Computed values

## hafnium zirconium oxide Hf5ZrO6 in P-6, No. 174
GGA-PBEsol results
formation enthalpy: -2.69 eV/atom

## K2Sb2STe3 in P1, No. 1
GGA-PBEsol results
formation enthalpy: -0.52 eV/atom

## yttrium nitride Y3N2 in R-3m, No. 166
GAM results
remark: doubtful: it includes the strain energy of another functional's geometry
formation enthalpy: -0.82 eV/atom

## ScTiNi intermetallic in Pnma, No. 62
r2SCAN+rVV10 results
formation enthalpy: -0.37 eV/atom

## La3PtCu intermetallic in C2/m, No. 12
HSE06 hybrid DFT results
remark: doubtful: it includes the strain energy of another functional's geometry
formation enthalpy: -0.57 eV/atom

## titanium cobalt silicide TiCoSi in P-62m, No. 189
GGA-PBEsol results
formation enthalpy: -0.86 eV/atom

## Ti4Ru intermetallic in R-3m, No. 166
PET-OMat-S (machine-learned potential) results
formation enthalpy: -0.33 eV/atom

## Ti3AgTe6 in R-3
r2SCAN meta-GGA results
remark: doubtful: it includes the strain energy of another functional's geometry
formation enthalpy: -0.70 eV/atom

## Bi2Sb2S3Se3 in Pmc2_1, No. 26
rev-vdW-DF2 results
remark: doubtful: it includes the strain energy of another functional's geometry
formation enthalpy: -0.36 eV/atom

## Ti3InAl2 intermetallic in P4/mmm, No. 123
r2SCAN+SOC results
formation enthalpy: -0.39 eV/atom

## Hf2TiSiGe in Pmc21
DFT-LDA results
remark: doubtful: it includes the strain energy of another functional's geometry
formation enthalpy: -0.80 eV/atom

## V5Cr4 in I4/mmm
GGA-PBEsol results
formation enthalpy: -0.07 eV/atom

## Ti2Ni intermetallic in Fd-3m, No. 227
r2SCAN+rVV10 results
formation enthalpy: -0.29 eV/atom
experiment: formation enthalpy -0.2891 eV/atom (298 K)

## Y2SiS in I4_1/amd, No. 141
PET-OMAD-S (machine-learned potential) results
formation enthalpy: -1.50 eV/atom

## Mg8Pt4Pd2ZnIn in P2/m, No. 10
GGA-PBEsol results
formation enthalpy: -0.62 eV/atom

## Cd3HgSe2S2 in Amm2
WC results
formation enthalpy: -0.53 eV/atom

## Hf2Ti4SiGeO16 in Immm, No. 71
GGA-PBEsol results
formation enthalpy: -3.00 eV/atom

## Ti3Rh2Pt2 intermetallic in C2/m, No. 12
SG4 results
formation enthalpy: -0.83 eV/atom

## ScZr4Cu intermetallic in P4/mmm, No. 123
HSE06 hybrid DFT results
remark: doubtful: it includes the strain energy of another functional's geometry
formation enthalpy: -0.01 eV/atom

## barium strontium platinum telluride BaSr3Pt4Te4 in C2/m, No. 12
r2SCAN meta-GGA results
formation enthalpy: -1.25 eV/atom

## magnesium copper gold germanide Mg8Cu5AuGe2 in C2/m, No. 12
r2SCAN meta-GGA results
formation enthalpy: -0.14 eV/atom

## BaSrIrBiO6 in P1, No. 1
DFT-LDA results
remark: doubtful: it includes the strain energy of another functional's geometry
formation enthalpy: -2.15 eV/atom

## BaMg3 intermetallic in P6_3/mmc, No. 194
SevenNet-0 (machine-learned potential) results
formation enthalpy: -0.04 eV/atom

## Sn4BiAsP in P2_1/m, No. 11
r2SCAN meta-GGA results
formation enthalpy: 0.06 eV/atom